DFT results

With ωB97M(2)//ωB97M-V, we obtain for the gas-phase reaction TaH5 + NH3 → TaH4(NH2) + H2 (remark: not checked against measurements; the reactants first form a complex; the barrier from the reactants' complex may be much higher) a Δ‡H (one step, 298 K, from separated reactants) of -40.6 kJ mol⁻¹.
With r2SCAN, we obtain for the coincidence interface of Rh(111) with O-terminated α-quartz SiO2(0001) (matched at 13:4 surface cells, rotated by 13.9°, SiO2 strained by -1.5% and -1.5%) (remark: an idealized interface; the clean interface may be only metastable) a shortest distance between rhodium and oxygen atoms on opposite sides of the interface of 1.97 Å and a shortest distance between rhodium and silicon atoms on opposite sides of the interface of 2.73 Å.
With r2SCAN+rVV10, we obtain for HfO₂:Be (Pca2₁, 6.25% cation-site substitution, 3.12% of O sites vacant for charge balance) (stress-free, one quasi-random Hf30Be2O62 cell, uniform polarization reversal with oxygen crossing the cation planes, through Pbcm) (remark: not checked against measurements) a polarisation switching barrier of 160.5 meV per formula unit, an energy difference between the reversed and initial states at fixed dopant positions of 31.1 meV per formula unit and a P_s = ΔP/2 along the c axis of 69.7 μC/cm².
Calculations on the V_Ga–V_N complex in wurtzite gallium nitride (P6₃mc) (net spin 1 μB at charge -1 and 0 μB at charge -2) with DD-r2SCAN + one-dimensional multiphonon theory with HSE06 coupling (remark: such values missed their lab check badly, and real capture can be far faster) yield a σ_n(T = 300 K) for direct multiphonon capture of an electron at a defect of charge -1 of 1e-20 cm².
Calculations on the Hᵢ–Hᵢ complex in hexagonal lanthanum oxide (charge -1, spin 1/2, about C2 symmetry, nucleus: La with 7 O at 2.35 to 2.87 Å and 1 H at 2.66 Å, 4.78 Å from the atom with the most spin, mean of 2 alike) with HSE06 (remark: this charge is never the stable one) yield a Voronoi spin population of the atom of 0.003 electrons, a l = 1 component of the spin population in the atom's PAW sphere of 0.001 electrons and a d-projected spin magnetization within the atom's PAW sphere of 0.001 electrons.
Calculations on a free pair of neutral boron and molybdenum atoms (lowest electronic state found, relative to the separate atoms) with scalar-relativistic LDA (remark: not checked against measurements) yield a two-body interaction energy at 0.4 Å separation of 860.1 eV, a two-body interaction energy at 0.45 Å separation of 620.1 eV, a two-body interaction energy at 0.5 Å separation of 458.2 eV, a two-body interaction energy at 0.6 Å separation of 264.1 eV, a two-body interaction energy at 0.7 Å separation of 156.5 eV and a two-body interaction energy at 0.8 Å separation of 92.10 eV.
With LAK with a full core hole on r2SCAN geometries, we obtain for an O atom (neighbours In at 2.07 Å (which has 5 O), In at 2.09 Å (6 O), In at 2.12 Å (6 O)) in a-InGaZnO (In:Ga:Zn = 2:2:1) (defect-free, quenched sample 2, 1 eV broadening, energy scale calibrated to ZnO's measured peak) (remark: not checked against measurements; a learned potential made the glass) a X-ray absorption cross-section σ at O K-edge peak 1 of 4 of 0.90 Mb, an absolute height of the 2nd of 4 peaks in the oxygen K-edge absorption spectrum of 0.72 Mb, a σ_abs at the 3rd of 4 O K-edge peaks of 0.66 Mb and an O K-edge XAS peak cross-section (peak 4 of 4) of 0.35 Mb.
Calculations on a Ga atom (bonded to 4 O; 3.23 Å from the defect) at an O vacancy (charge +2; the missing O was bonded to 3 In; nearest metals In at 2.3 Å, In at 2.5 Å, In at 2.7 Å, Ga at 3.2 Å and Ga at 3.6 Å) in InGaZnO₄ (amorphous, low density, 4.75 g/cm³) with HSE06 on r2SCAN geometries (remark: such values missed their lab check; a learned potential made the glass; the sign means little, as η is near 1) yield a C_Q (e²qQ/h) of ⁷¹Ga of -13.2 MHz.
Calculations on an O vacancy in amorphous In-Ga-Zn oxide (In:Ga:Zn = 3:1:2) (168-atom sample no. 1) with r2SCAN (remark: a learned potential made the glass; not checked against measurements) yield a site-averaged energy over all O sites above the lowest-energy form found, q = +2, locally relaxed of 1.92 eV and a standard deviation of the energy among all O sites at charge state +2 after local relaxation only of 0.64 eV.
Calculations on the Mo/o-Hf₀.₅Zr₀.₅O₂/Mo stack in short circuit ((001)-oriented Pca2_1 film, (110)-oriented metal) (8 cation planes thick, ordered alloy, bcc Mo strained to fit the film, abrupt single-domain model, polarization counted from cubic fluorite, with 1/2 O added for each outermost cation at its top interface, polarized away from the top interface) with RPBE on r2SCAN+rVV10 geometries (remark: not checked against measurements) yield an n-type Schottky barrier shift at the top interface with respect to the stoichiometric case of -0.20 eV.
With PBEsol + non-self-consistent spin-orbit coupling on rescaled r2SCAN geometries, we obtain for an isolated 1.09 nm thick (111) slab of ruthenium monosilicide (Pm3̄m) (13 atomic layers, both faces Si-terminated, 300 K, current along [1-21]) (remark: not checked against measurements) a ballistic electrical conductance per unit transverse length of 6.87 G₀/nm, a ballistic conductance per unit area of 0.487 ×10¹⁵ S/m², an area-normalized ballistic conductance relative to bulk of 1.12 and a conductivity normalised by its bulk value at the same constant τ of 0.818.
With RPBE, we obtain for rock-salt hafnium nitride (Fm3̄m) (remark: not checked against measurements; the phonons aren't converged) a product of bulk resistivity and electron mean free path, ρ₀λ, for constant mean free path of 6.72 ×10⁻¹⁶ Ω m².
With ωB97M-V/SMD//B3LYP-D4, we obtain for Y–O bond cleavage in Y(OH)F(H₂O)-OY(OH)₂(H₂O) (a cluster model of Y₂O₃) by H₃PO₄ in aqueous solution (3 further explicit waters, etchant at 1 mol/L, a path on which the metal first binds the new group) (remark: this method missed its lab check; includes the metal's uptake of water; the metal may hold too few waters; forms with a further bridge, which can be much lower, were left out) a G_rel of the reactant complex (RC) at 25 °C, with the infinitely separated reactants set to zero of -117.3 kJ mol⁻¹, a first transition-state free energy referenced to the reactants at infinite separation (yttrium–oxygen bond formation, 25 °C) of -107.8 kJ mol⁻¹, a G(first intermediate) − G(separated reactants) at 25 °C (intermediate with the bond intact and a new non-water group on the metal) of -153.9 kJ mol⁻¹, a free energy of the second transition state (formation of the Y–O bond) relative to the isolated reactants at 25 °C of -151.2 kJ mol⁻¹, a ΔG of the second intermediate vs. separated reactants (bond intact, new ligand other than H2O on the metal, 25 °C) of -170.8 kJ mol⁻¹ and a free-energy change from the separated reactants to the third intermediate at 25 °C (scissile bond intact, incoming non-water group coordinated to the metal) of -150.3 kJ mol⁻¹.
Calculations on an adsorbed Rh monomer on clean TaN(100) (cubic, distorted) (unreacted with the surface) with RPBE (remark: the same calculation in r2SCAN+rVV10 missed its lab check; a soft, vacancy-free slab, unlike the real crystal) yield an energy gain on adsorption of an isolated atom, E(slab) + E(free atom) − E(adatom/slab) of 3.85 eV.
With PBEsol, we obtain for a single Cu adatom on Cu(111) under 3% of biaxial compression (remark: not checked against measurements) a surface migration energy by the hopping mechanism, easiest direction of 0.042 eV.
Calculations on adsorbed CHC on the (0001) surface of cobalt (0.85 nm² cell) with RPBE//rev-vdW-DF2 (remark: not checked against measurements) yield a mean energy of formation per adsorbate from CH₄(g) and H₂(g) at 1.2 per nm² of 3.20 eV, a mean energy of formation per adsorbate from CH₄(g) and H₂(g) at 2.4 per nm² of 3.23 eV, a mean energy of formation per adsorbate from CH₄(g) and H₂(g) at 3.5 per nm² of 3.27 eV, a mean energy of formation per adsorbate from CH₄(g) and H₂(g) at 4.7 per nm² of 3.33 eV, a mean energy of formation per adsorbate from CH₄(g) and H₂(g) at 5.9 per nm² of 3.62 eV and a mean energy of formation per adsorbate from CH₄(g) and H₂(g) at 7.1 per nm² of 3.77 eV.
With B2GP-PLYP-D3(BJ)//ωB97X-D3(BJ), we obtain for the dissociation of BHBr into BBr and H in the gas phase (remark: not checked against measurements) a bond strength (BDE, 0 K) of 2.84 eV.
Calculations on the body-centred cubic Mo(110) / Cl / body-centred cubic Mo(110) stack with Cl at 7.1 × 10¹⁴ cm⁻² (listed from the bottom up, close-packed rows parallel) with PBEsol + Landauer transport (remark: the same calculation in r2SCAN missed its lab check on sharp joins of pure metals; an idealized interface) yield a resistance-area product of 1.11 fΩ m², a mean electron reflectivity of 56.9 % and a Landauer conductance divided by cross-sectional area of 0.5142 ×10¹⁵ S/m².
Calculations on the reaction Al* + 3 F* + 3 C2H6(g) → Al vacancy + Al(C2H5)3(g) + 3 HF(g) at a top Al atom (originally bonded to 2 O and 2 F) on amorphous Al₂O₃ film surface carrying 7.2 fluorine atoms per nm² (1.11 nm² cell) with ωB97M-V//r2SCAN+rVV10 (remark: r2SCAN+rVV10 missed its lab check on which materials etch; one patch of a glass that a learned potential made; the surface is metastable, as it has a lower form) yield an energy of the overall reaction per atom removed of 9.23 eV.
Calculations on one Hf atom on defect-free freestanding single-layer 1T-PtSe₂ with r2SCAN+rVV10 (remark: not checked against measurements; may not be converged) yield a through-sheet diffusion barrier from where the atom lands of 1.50 eV.
Calculations on the elementary step CCOH* + * → CCO* + H* on Ru(101̄1) with rev-vdW-DF2 (remark: not checked against measurements) yield a reaction energy at infinite separation of the adsorbed species of -0.66 eV.
Calculations on the V_O–V_Si complex in alpha-quartz silica (P3₂21) (net spin 0 μB at charge +2 and 1 μB at charge +1, in a metastable form at charge +2) with HSE06 (remark: a lower electronic state was found; it has rearranged away from the named sites; one charge is never the lowest (negative U); an unsure charge correction; such values missed their lab check) yield an E(q = +1, R_eq of q = +2) − E(q = +1, R_eq of q = +1) of 4.06 eV.
Calculations on an isolated pair of neutral S and Ar atoms (lowest electronic state found, head-on collision, by centre-of-mass energy) with scalar-relativistic MP2 (remark: not checked against measurements) yield a r_min at 1000 eV of 0.4397 Å.
Calculations on one Ni atom on free-standing pristine monolayer 1H-MoS₂, at 6% biaxial tension (where it lands) with r2SCAN+rVV10 (remark: this method missed its lab check) yield a d_⊥ from the sheet mid-plane of 1.81 Å.
With harmonic transition-state theory on rev-vdW-DF2, we obtain for the reaction CH3CH(CH3)NCHCHNC(CH3)CH3* → CH3CH(CH3)NCHCHNC(CH2)CH3* + H* on Ni/Si-terminated NiSi(111) (remark: this method missed its lab check on barriers; the surface itself rearranges) a log10 of the forward rate coefficient in s⁻¹ at 200 °C of 5.0, a log10 of the forward rate coefficient in s⁻¹ at 300 °C of 6.4 and a log10 of the forward rate coefficient in s⁻¹ at 400 °C of 7.4.
Calculations on the etch step (*Si)Si(OH)3 → *Si(OH) + Si(OH)2(g) (Si(OH)2 leaving) on Si(111):H (1 H per top Si) (1.15 nm² cell) with HSE06-D3(BJ)//r2SCAN+rVV10 with a CCSD(T) cluster correction (remark: r2SCAN+rVV10 missed its lab check on desorption) yield a reaction energy for infinitely separated products of 2.21 eV.
With TASK, we obtain for AlAg₂Li (Fm3̄m) (remark: not checked against measurements) a product of bulk resistivity and electron mean free path, ρ₀λ, for constant mean free path of 8.80 ×10⁻¹⁶ Ω m².
Calculations on an O atom (bonded to 1 In, 1 Ga and 2 Zn; to 1 In, 1 Ga and 1 Zn without the defect; 3.92 Å from the defect) at an O vacancy (charge 0; the missing O was bonded to 4 In; nearest metals In at 1.7 Å, In at 1.9 Å, In at 2.1 Å, In at 2.6 Å and Zn at 3.2 Å) in amorphous In-Ga-Zn oxide (In:Ga:Zn = 5:1:3) with HSE06 on r2SCAN geometries (remark: such values missed their lab check; a learned potential made the glass; it may ionize in a larger cell; the sign means little, as η is near 1) yield a ¹⁷O quadrupolar coupling constant C_Q of -3.39 MHz.
With transition-state theory on HSE06-D3(BJ)//r2SCAN+rVV10, we obtain for the reaction MoO2(acac)2 → MoO2(acac)* + acac* (MoO2(acac)2 = bis(acetylacetonato)dioxomolybdenum) on W native oxide, modeled as a-WO₃ with 4.1 OH/nm² (1.46 nm² cell, gas at 10 Pa) (remark: r2SCAN+rVV10 missed its lab check on sticking probabilities; from a constrained structure, not a true saddle; one patch of a glass that a learned potential made; with estimated vibrations) an Arrhenius activation energy E_a with the adsorbed state as initial state, T = 250 °C of 2.04 eV, a lg(k/s⁻¹) for the reaction starting from the adsorbed state, 250 °C of -8.6, a log10 k_r (reverse reaction, k_r in s⁻¹) at 250 °C of -9.6 and a log10 of the reactive uptake coefficient at 250 °C of -14.7.
Calculations on a freestanding Hf₀.₅Zr₀.₅O₂ membrane with (111) faces and 5 cation layers, derived from the polar oIII polymorph (Pca2_1) (polar axis c, Hf and Zr in alternate planes, with 2 × (O replaced by NH) on each face per 45 Å² cell) with LDA on r2SCAN+rVV10 geometries (remark: not checked against measurements; sensitive to the arrangement of H) yield a vacuum level step across the film (positive-polarization side minus negative-polarization side) of -1.40 eV.
With transition-state theory on r2SCAN+rVV10 (no better than guessing on published processes), we obtain for the initial uptake of bis(cyclopentadienyl)ruthenium after the inhibitor trimethoxy(propyl)silane (100 Pa; a full layer wherever it stays) on bare TiN(100) versus amorphous Si3N4 with 4.3 NH2 and 4.3 NH per nm² (precursor at 10 Pa) (remark: this method missed its lab check on sticking probabilities; first steps on ideal surfaces, not a film's selectivity; one patch of a glass that a learned potential made; the limits are for a further step that takes 1 s or no time; the slab has a lower form; this approach missed its lab check on selectivity) a lower bound of log10 of the TiN(100)-to-Si₃N₄ uptake-rate ratio at 150 °C of 1.5, a lower bound of log10 of the TiN(100)-to-Si₃N₄ uptake-rate ratio at 250 °C of 11.1, a lower bound of log10 of the TiN(100)-to-Si₃N₄ uptake-rate ratio at 350 °C of 9.5, a log10 of the TiN(100)/Si₃N₄ uptake rate ratio, upper limit, at 150 °C of 3.8, a log10 of the TiN(100)/Si₃N₄ uptake rate ratio, upper limit, at 250 °C of 16.0 and a log10 of the TiN(100)/Si₃N₄ uptake rate ratio, upper limit, at 350 °C of 13.6.
Calculations on the Ni adatom on Al/Ni-terminated D513 Ni2Al3(01-11) (ideal cut, lowest-energy termination) with RPBE (remark: the same calculation in r2SCAN missed its lab check on pure metals' adatoms; a lower form of the defect may exist; this ideal face wouldn't be stable in equilibrium) yield a migration barrier along [100] of 1.00 eV, an effective diffusion barrier along [100], formation energy plus migration barrier, stoichiometric crystal at 300 °C of 2.12 eV, a migration energy perpendicular to [100] of 1.61 eV and a diffusion activation energy Q = E_f + E_m across [100], stoichiometric crystal at 300 °C of 2.73 eV.